Simulation summary

SrMgAl3 (space group I-4m2), neutral Mg vacancy, 45-atom cell, from the pure elements; SevenNet-0 (machine-learned potential); formation energy 0.44 eV
SbTeCl (space group P3m1), neutral interstitial Te, 27-atom supercell, referenced to the pure elements; vdW-DF-C09 (remark: doubtful: it includes the strain energy of another functional's geometry); formation energy 2.06 eV
Al$_{4}$AgNi$_{2}$Co (space group P4/mmm), neutral missing Co atom, 32-atom supercell, referenced to the pure elements; r2SCAN meta-GGA; formation energy 0.92 eV
anti-B-sesquioxide-type Mg$_{3}$N$_{2}$, neutral missing Mg atom (site 4 of 5), 45-atom host supercell, Mg-rich regime; DFT-LDA (remark: doubtful: it includes the strain energy of another functional's geometry); formation energy 5.02 eV
Zn$_{3}$Cd$_{4}$S$_{4}$Se$_{3}$ (space group R3m), neutral interstitial Zn, 42-atom supercell, referenced to the pure elements; revTPSS (remark: doubtful: it includes the strain energy of another functional's geometry); formation energy 2.25 eV
FeTaB$_{4}$ (space group P6/mmm), neutral Fe-on-Ta antisite, 24-atom supercell, referenced to the pure elements; PET-OMat-S (machine-learned potential); formation energy 2.44 eV
Sr3TaGa2O9 (space group P-3m1), neutral Ga vacancy, 30-atom cell, from the pure elements; MS1 (remark: doubtful: it includes the strain energy of another functional's geometry); formation energy 9.99 eV
AlBP$_{2}$ (space group Pmn2$_{1}$), neutral missing P atom (4-fold site), 32-atom supercell, referenced to the pure elements; GGA-PBEsol; formation energy 1.92 eV
Pd$_{6}$S (space group P$\bar{3}$1c), neutral Pd-on-S antisite, 42-atom host supercell, Pd-rich regime; r2SCAN-L (remark: doubtful: it includes the strain energy of another functional's geometry); formation energy 3.00 eV
BiSn$_{5}$Y$_{8}$ (space group I$\bar{4}$), neutral missing Sn atom (site 2 of 2), 28-atom supercell, referenced to the pure elements; HSE06 hybrid DFT (remark: doubtful: it includes the strain energy of another functional's geometry); formation energy 3.49 eV
Zn$_{2}$BaGeSi (space group I4mm), neutral Si-on-Zn antisite, 25-atom supercell, referenced to the pure elements; HSE06 hybrid DFT (remark: doubtful: it includes the strain energy of another functional's geometry); formation energy 1.21 eV
Zr5Ti3N8 (space group P2/m), neutral Ti vacancy (site 3 of 3), 32-atom cell, from the pure elements; DFT-LDA (remark: doubtful: it includes the strain energy of another functional's geometry); formation energy 4.29 eV
La3CuN3 (space group P4/mmm), neutral N vacancy (next to 1 Cu), 28-atom cell, from the pure elements; optPBE-vdW (remark: doubtful: it includes the strain energy of another functional's geometry); formation energy 2.91 eV
NbSc$_{6}$O$_{12}$ (space group R$\bar{3}$), neutral missing O atom (3-fold site), 38-atom supercell, referenced to the pure elements; GGA-PBEsol; formation energy -0.80 eV
In$_{4}$AgAu$_{15}$ (space group P4/mmm), neutral missing In atom (site 2 of 2), 40-atom supercell, referenced to the pure elements; AM05 (remark: doubtful: it includes the strain energy of another functional's geometry); formation energy 1.63 eV
Bi$_{2}$Ba$_{5}$P (space group P$\bar{1}$), neutral Bi-on-P antisite, 32-atom supercell, referenced to the pure elements; MS-PBEl (remark: doubtful: it includes the strain energy of another functional's geometry); formation energy 0.78 eV